Simulation summary

formula & space group & functional & remark & ΔE$_f$ [eV per atom] \\
\hline
hexagonal molybdenum diarsenide & P6$_3$/mmc & rSCAN & doubtful: it includes the strain energy of another functional's geometry & -0.22 \\
ZrAlGa2 & P4/mmm & LDA & doubtful: it includes the strain energy of another functional's geometry & -0.50 \\
orthorhombic Y$_2$CoRu$_3$P$_4$ & C222 & PBEsol & - & -1.09 \\
monoclinic CuNbO$_3$ & C2/m & r2SCAN+D3(BJ) & - & -2.12 \\
orthorhombic IST & Immm & PBEsol & - & -0.22 \\
monoclinic ordered ZnSnAs$_{0.5}$Sb$_{1.5}$ & C2 & r²SCAN & - & -0.14 \\
tetragonal BaAg$_2$Si$_2$ & I4/mmm & WC & - & -0.36 \\
KBrCl2 & R-3m & HSE06 & - & -1.04 \\
orthorhombic Ti$_3$Os & Immm & RPA@r2SCAN & - & -0.36 \\
orthorhombic CaYAuTe$_3$ & Cmcm & BEEF-vdW & - & -1.12 \\
VNi & P4/mmm & optB86b-vdW & - & -0.20 \\
Ga2B4As3N3 & P3m1 & HSE06 & doubtful: it includes the strain energy of another functional's geometry & -0.14 \\
tetragonal BaMg$_2$Si$_2$ & I4/mmm & WC & doubtful: it includes the strain energy of another functional's geometry & -0.38 \\
orthorhombic ordered RbLiTe$_{0.5}$Se$_{0.5}$ & Imma & PBEsol+D3(BJ) & - & -1.26 \\
rhombohedral LaZnAsO & R$\bar{3}$m & optB88-vdW & doubtful: it includes the strain energy of another functional's geometry & -2.00 \\
cubic NaCdP & F$\bar{4}$3m & MACE-MPA-0 (machine-learned potential) & - & -0.31 \\
triclinic Ga$_3$As$_3$Te$_4$Se$_2$ & P$\bar{1}$ & HSE06 & - & -0.05 \\
tetragonal Mo$_3$Ru$_2$Cu$_3$ & P$\bar{4}$m2 & PET-OMat-S (machine-learned potential) & - & 0.21 \\
rhombohedral ordered TiNiGe$_{0.5}$Si$_{0.5}$ & R3m & PBEsol & - & -0.79 \\
RbHgF & P4/nmm & r²SCAN & - & -1.85 \\
monoclinic YIn$_2$GaN$_4$ & Pm & PBEsol & - & -0.48 \\
tetragonal Ba$_3$SiSe$_5$ & I4/mcm & HSE06 & doubtful: it includes the strain energy of another functional's geometry & -1.75 \\
In3AlAs2Sb2 & Cmm2 & PBEsol & - & -0.14 \\
rhombohedral Al$_3$B$_2$NAs$_4$ & R3m & r²SCAN & - & -0.27 \\